Computed values

[WC] ordered InP₀.₅As₀.₅ (P-4m2) (remark: doubtful: it includes the strain energy of another functional's geometry): ΔE relative to P3m1 = -6.32 meV/atom
[DFT (r2SCAN)] ordered Si₀.₅Ge₀.₅ (Cm): mean atomic volume = 21 Å³/atom
[DFT (PBEsol)] Sc₃CoB₂C₂ (Imm2), -0.5% biaxial strain in the (010) plane: N(E) within ~0.2 eV of E_F = 0.644 states/eV per atom, E_strain = 0.464 meV/atom, direction-averaged in-plane stress σ_ip (positive for tension) = -1.278 GPa
[DFT (PBE)] YScGa₄Al₂N₈ (I-4m2): unit-cell parameter a = 6.619 angstrom, cell parameter along the c axis = 9.206 angstrom, ρ_calc = 4.765 g/cm³, ⟨d_NN⟩ = 1.968 angstrom